Calculations on Si on Zr's site next to a vacancy of O in monoclinic ZrO2 in P21/c (charge -1, spin 1/2, on the O site with 3 Zr at a mean 2.09 Å, about C1 symmetry, nucleus: Zr with 6 O at 2.03 to 2.31 Å and 1 Si at 2.77 Å, 2.77 Å from the atom with the most spin) with DD-PBE0 on HSE06 geometries (remark: the isotropic part is numerically unsure by about 3 MHz; the isotropic part lacks core polarization) yield a ⁹¹Zr isotropic hyperfine coupling constant of -8.64 MHz. Calculations on thermal ALD of NiAl on Al-terminated NiAl(100) from Ni(CH2CHCH2)2, then Al(N(CH3)2)3, then H2 (doses: 10 Pa for 2 s then 100 Pa for 10 s then 100 Pa for 10 s, with 5 s purges) with a mean-field microkinetic model on RPBE//rev-vdW-DF2 (worse than guessing on published processes) (remark: this model missed its lab check; growth from the precursor alone may be false; the model has no sink for the precursor's carbon, so any that stays limits growth; no growth of NiAl; that may be false, as this functional puts deposition too far uphill) yield a net number of Al atoms deposited per unit area per cycle at 100 °C of 0.00 atoms/nm² and a net number of Ni atoms deposited per unit area per cycle at 100 °C of 0.00 atoms/nm².